Within the RPA on a reaction (on r2SCAN's orbitals), YNiIn2 (space group Cmcm) is found to have a RPA-calculated energy liberated on incorporation of N2 of 4.89 eV per molecule.

orthorhombic AlSc2Y (space group Immm) was studied in the RPA on a reaction (on r2SCAN's orbitals, with some energies from r2SCAN) (remark: from its rivals), where its RPA-calculated energy liberated on incorporation of N2 equals 8.39 eV per molecule.

Within the RPA on a reaction (on r2SCAN's orbitals), CaRh3B2 (space group P6/mmm) is found to have a RPA-calculated energy liberated on incorporation of N2 of 2.60 eV per molecule.

Within the RPA on a reaction (on r2SCAN's orbitals, with some energies from r2SCAN), Sc4Pt7Ge6 (space group Im-3m) (remark: from its rivals) is found to have a RPA-calculated energy liberated on incorporation of N2 of 3.71 eV per molecule.